* a bilayer of α-In2Se3 (fourfold side up) on α-In2Se3 (fourfold side down) midway between AbBcA BaCcB and AbBcA CbAaC stacking, under a vertical pressure of 4 GPa, sites lettered from the bottom, anions in capitals: HSE06-D3(BJ) on r2SCAN+rVV10 geometries (remark: not checked against measurements; a layer's own planes slip at some shifts, so it may keep its form only by symmetry; sensitive to the layer spacing, which this method didn't relax) energy (enthalpy) relative to AbBcA BaCcB stacking 79.19 meV per unit cell